HSE06 fit to orders run on Cr2O(PO4) (C2/c, monoclinic), transition: Néel finished: mean-field Néel temperature T_N from HSE06 energy mapping = 426 K, HSE06 Weiss constant from a fit to ordered spin states = -433 K, magnon bandwidth W from a fit to HSE06 energies of magnetic configurations = 67 meV, spin-wave velocity vsw from exchange constants fitted to magnetic orders in HSE06 = 17.5 km/s